| Formula | Case | Method | Remark | Thermochemical threshold energy at 0 K [eV] |
|---|---|---|---|---|
| gas-phase Cl⁺ formation via e⁻ + BrCl → Br + Cl⁺ + 2e⁻ | - | B2GP-PLYP-D3(BJ)//ωB97X-D3(BJ) | not checked against measurements | 14.94 |
| ion-pair production in the gas phase (e + RuCl₂(CO)₃ → RuCl(CO)₃⁺ + Cl⁻ + e) | - | r2SCAN-D4//ωB97X-D3(BJ) | not checked against measurements | 7.56 |
| electron ionization of gaseous HfCl₃(NCO) with neutral loss of HfCl₃ to leave NCO⁺ and 2 free electrons | - | PBE0-D3(BJ)//ωB97X-D3(BJ) | not checked against measurements | 17.13 |
| gas-phase dissociative electron attachment e⁻ + Cp → C5H4⁻ (SMILES [C]1C=CC=C1) + H | parent molecule: cyclopentadienyl radical | ωB97M-V//ωB97X-D3(BJ) | not checked against measurements | 3.13 |